First-principles data

When DyMn6Ge4Si2 (P6/mmm, hexagonal) is calculated with PBE, the a-axis length is 5.131 angstrom and the cell length c is 8.046 angstrom.
We ran HSE06@PBE on Sr3BAsO3 (P6_3/mmc, hexagonal) and found that its theoretical minimum vertical band gap is 2.802 eV.